{"compound": "Pb5SnS3Te2Se", "space_group": "Cm", "method": "MGGAC", "remark": "doubtful", "average electron effective mass [m_e]": 0.24}
{"compound": "Mo4S2TeSe5", "space_group": "Pm", "method": "r2SCAN+rVV10", "remark": "doubtful", "average electron effective mass [m_e]": 0.69}
{"compound": "ZnCdMg2O4", "space_group": "I-42m", "method": "optB86b-vdW", "average electron effective mass [m_e]": 0.24}
{"compound": "SrCa2In4O9", "space_group": "R32", "method": "r2SCAN meta-GGA", "average electron effective mass [m_e]": 0.32}
{"compound": "HgSe", "space_group": "Pnma", "experimental value": "HgSe (F-43m): electron mass = 0.03 m_e (density-of-states)", "method": "mBJ", "remark": "doubtful", "average electron effective mass [m_e]": 0.61}
{"compound": "Hg2Cd4SeSTe4", "space_group": "C222", "method": "r2SCAN meta-GGA", "average electron effective mass [m_e]": 0.04}
{"compound": "AgNCO", "space_group": "P21/m", "system": "sheet, 1 layer", "method": "HISS", "average electron effective mass [m_e]": 0.57}
{"compound": "Cs2LiFeCl6", "space_group": "Fm-3m", "method": "r2SCAN meta-GGA", "remark": "not the ground state; doubtful", "average electron effective mass [m_e]": 3.72}
{"compound": "AuGaSe2", "space_group": "P42/m", "method": "r2SCAN+SOC", "average electron effective mass [m_e]": 0.89}
{"compound": "La4AsN3", "space_group": "Pm-3m", "method": "r2SCAN meta-GGA", "remark": "doubtful: the gap is so narrow that the bands may be inverted", "average electron effective mass [m_e]": 0.11}
{"compound": "Cs2TeCl4Br2", "space_group": "I4/mmm", "method": "v2-sregTM", "average electron effective mass [m_e]": 0.64}
{"compound": "NbTa3S10", "space_group": "P1", "method": "r2SCAN meta-GGA", "average electron effective mass [m_e]": 0.28}
{"compound": "Ag4NaCl5", "space_group": "I4/mmm", "method": "vdW-DF-cx", "average electron effective mass [m_e]": 0.29}
{"compound": "SrBF5", "space_group": "Amm2", "method": "DFT (PBEsol)", "average electron effective mass [m_e]": 0.55}
{"compound": "Au4Rb3Cs", "space_group": "R-3m", "method": "HISS", "average electron effective mass [m_e]": 0.26}
{"compound": "MgTe", "space_group": "Cmc21", "method": "DFT-LDA", "average electron effective mass [m_e]": 0.16}
{"compound": "BiTe2", "space_group": "C2/m", "system": "sheet, 1 layer", "method": "HSE06+D3(BJ)", "average electron effective mass [m_e]": 0.19}
{"compound": "HgPb2F6", "space_group": "Immm", "method": "DFT (PBEsol)", "average electron effective mass [m_e]": 1.08}
{"compound": "AuBa2S2Cl", "space_group": "C2/m", "method": "r2SCAN meta-GGA", "remark": "doubtful: the cells may differ in a second way, such as a distortion that only some of them made, so their differences needn't come from the stated change", "average electron effective mass [m_e]": 1.02}
{"compound": "Ca2Al2O5", "space_group": "Ima2", "method": "N12", "average electron effective mass [m_e]": 0.50}
{"compound": "Sb4S2SeTe3", "space_group": "Cm", "system": "free-standing 2D crystal, layer number N = 1", "method": "sX-LDA", "average electron effective mass [m_e]": 0.14}
{"compound": "hafnium(IV) silicate (HfSiO4)", "space_group": "I4_1/amd", "method": "r2SCAN meta-GGA", "remark": "doubtful", "average electron effective mass [m_e]": 4.68}
{"compound": "Zn2HgMg2Se5", "space_group": "R3m", "method": "r2SCAN meta-GGA", "average electron effective mass [m_e]": 0.13}
{"compound": "Mo4Te5S3", "space_group": "Cm", "method": "GLLB-SC", "remark": "doubtful", "average electron effective mass [m_e]": 0.80}